bare Si(001)-2×1 surface, reaction SbH3(g) → SbH2* + H* (dissociative adsorption) at the two atoms of one dimer (bare Si and bare Si), 2.36 nm² cell by transition-state theory on rev-vdW-DF2//r2SCAN+rVV10 (remark: r2SCAN+rVV10 missed its lab check on barriers; a lower path may exist) -> log k (base 10, s⁻¹) referenced to the adsorbed state, T = 800 °C 10.5, log k (base 10, s⁻¹) referenced to the adsorbed state, T = 1000 °C 10.8